Simulation summary

Calculations on YHfInGa [F-43m] with MACE-MPA-0 (machine-learned potential) yield a lowest ω_opt(Γ) (< 0 if imaginary) of 87.85 cm^-1.
Calculations on ordered Sr0.5Ca0.5Ir2Ge2 [#65] with HISS yield a calculated energy band gap of 0.0 eV.
With TASK, we obtain for ordered AlP0.5As0.25Sb0.25 [#111] a direction-averaged hole mass m_h (harmonic mean) of 0.315 m₀.
With DFT-PBEsol, we obtain for Ge2Sn5Si [Cmm2] a DOS within ~0.2 eV of E_F of 0.117 states/eV per atom.